compound & space group & case & theory & remark & result \\
\hline
β-HgS & F-43m & +1% biaxial strain in the (001) plane & DFT (r2SCAN) & - & E$_{strained}$ − E$_{unstrained}$ 0.557 meV per atom; mean biaxial stress (tension positive) 0.358 GPa \\
K$_{2}$Na$_{2}$MgZn$_{3}$P$_{4}$ & Fmm2, no. 42 & +1% [100] uniaxial strain & MACE-MPA-0 (machine-learned potential) & - & E$_{strained}$ − E$_{unstrained}$ 0.425 meV per atom; uniaxial stress σ (positive in tension) 0.616 GPa \\
ordered HgS$_{0.5}$Te$_{0.5}$ & P-4m2, no. 115 & (001) biaxial strain, ε = +1% & PBEsol+D3(BJ) & - & E$_{strained}$ − E$_{unstrained}$ 0.607 meV per atom; mean biaxial stress (tension positive) 0.376 GPa \\
CuBS2 & I-42d & +4.5% uniaxial strain along [001] & PET-MAD-S 1.6+D3(BJ) (machine-learned potential) & - & E$_{strained}$ − E$_{unstrained}$ 10.19 meV per atom; uniaxial stress σ (positive in tension) 5.305 GPa \\
Hf$_{2}$ZrCN$_{2}$ & P3m1, no. 156 & +1.5% [11-20] uniaxial strain & SevenNet-l3i5 (machine-learned potential) & - & E$_{strained}$ − E$_{unstrained}$ 2.760 meV per atom; uniaxial stress σ (positive in tension) 4.821 GPa \\
rhombohedral perovskite KNbO$_{3}$ & - & (11-20) biaxial strain, ε = -1% & PET-OMat-S (machine-learned potential) & - & E$_{strained}$ − E$_{unstrained}$ 1.706 meV per atom; mean biaxial stress (tension positive) -2.042 GPa \\
rocksalt BaO & Fm-3m, no. 225 & (110)-plane biaxial strain: +1%, cell clamped out of plane & DFT (LDA) & - & E$_{strained}$ − E$_{unstrained}$ 2.448 meV per atom; mean biaxial stress (tension positive) 1.875 GPa \\
MgCd3Te4 & P3m1 & -1% uniaxial strain along [1-100] & DFT-PBEsol & - & E$_{strained}$ − E$_{unstrained}$ 0.390 meV per atom; uniaxial stress σ (positive in tension) -0.365 GPa \\
Nb$_{8}$Ni$_{3}$Ru & C2/m, no. 12 & (001)-plane biaxial strain: -3%, cell clamped out of plane & PET-OMAD-S (machine-learned potential) & - & E$_{strained}$ − E$_{unstrained}$ 34.84 meV per atom; mean biaxial stress (tension positive) -12.97 GPa \\
Cu2ZnSiS4 & Pc & -1.5% biaxial strain in the (001) plane & DFT-PBEsol & - & E$_{strained}$ − E$_{unstrained}$ 4.003 meV per atom; mean biaxial stress (tension positive) -2.442 GPa \\
AlBAs$_{2}$ & P-4m2, no. 115 & (001) biaxial strain, ε = -1% & AM05 & - & E$_{strained}$ − E$_{unstrained}$ 1.944 meV per atom; mean biaxial stress (tension positive) -1.756 GPa \\
Ag$_{2}$HgSnS$_{4}$ & I-42m, no. 121 & +0.5% [001] uniaxial strain & vdW-DF2 & - & E$_{strained}$ − E$_{unstrained}$ 0.037 meV per atom; uniaxial stress σ (positive in tension) 0.096 GPa \\
BaCaAg$_{2}$As$_{2}$ & P-3m1, no. 164 & (11-20) biaxial strain, ε = +1% & DFT (r2SCAN) & - & E$_{strained}$ − E$_{unstrained}$ 1.608 meV per atom; mean biaxial stress (tension positive) 1.010 GPa \\
InGa$_{2}$Al$_{2}$As$_{5}$ & I-4m2, no. 119 & -3% [110] uniaxial strain & DFT-PBEsol & - & E$_{strained}$ − E$_{unstrained}$ 4.429 meV per atom; uniaxial stress σ (positive in tension) -1.917 GPa \\
stannite Cu2ZnGeSe4 & I-42m & +1% biaxial strain in the (001) plane & DFT-PBEsol & - & E$_{strained}$ − E$_{unstrained}$ 1.020 meV per atom; mean biaxial stress (tension positive) 0.757 GPa \\
Ag$_{3}$PO$_{4}$ & P-3m1, no. 164 & +1% [11-20] uniaxial strain & r²SCAN+D4 & - & E$_{strained}$ − E$_{unstrained}$ 0.289 meV per atom; uniaxial stress σ (positive in tension) 0.663 GPa \\
wurtzite-stannite Ag$_{2}$ZnSiS$_{4}$ & - & (001) biaxial strain, ε = +1% & PET-OMat-S (machine-learned potential) & - & E$_{strained}$ − E$_{unstrained}$ 1.377 meV per atom; mean biaxial stress (tension positive) 1.022 GPa \\
TeO2 & Fdd2 & +3% biaxial strain in the (001) plane, other dimensions held & DFT (r2SCAN) & - & E$_{strained}$ − E$_{unstrained}$ 11.21 meV per atom; mean biaxial stress (tension positive) 3.513 GPa \\
Cd$_{4}$Zn$_{3}$S$_{6}$Se & R3m, no. 160 & (0001) biaxial strain, ε = -1% & Stillinger-Weber (force field) & - & E$_{strained}$ − E$_{unstrained}$ 2.130 meV per atom; mean biaxial stress (tension positive) -1.505 GPa \\
Cs$_{2}$SrMg$_{2}$S$_{4}$ & C2/m, no. 12 & (001) biaxial strain, ε = +1.6% & DFT (r2SCAN) & - & E$_{strained}$ − E$_{unstrained}$ 2.956 meV per atom; mean biaxial stress (tension positive) 0.968 GPa \\
B2 FeV & - & (001) biaxial strain, ε = -2% & PET-OMat-S (machine-learned potential) & - & E$_{strained}$ − E$_{unstrained}$ 4.463 meV per atom; mean biaxial stress (tension positive) -3.111 GPa \\
Ba$_{2}$SeH$_{2}$ & I4/mmm, no. 139 & (100) biaxial strain, ε = +0.5% & DFT-PBEsol & - & E$_{strained}$ − E$_{unstrained}$ 0.303 meV per atom; mean biaxial stress (tension positive) 0.417 GPa \\
Heusler ZrRu$_{2}$Sn & - & (001) biaxial strain, ε = +1% & hybrid DFT (HSE06) & - & E$_{strained}$ − E$_{unstrained}$ 4.357 meV per atom; mean biaxial stress (tension positive) 4.197 GPa \\
MnCo & Pm-3m, no. 221 & (110) biaxial strain, ε = +1.2% & hybrid DFT (HSE06) & doubtful & E$_{strained}$ − E$_{unstrained}$ -9.752 meV per atom; mean biaxial stress (tension positive) -0.436 GPa \\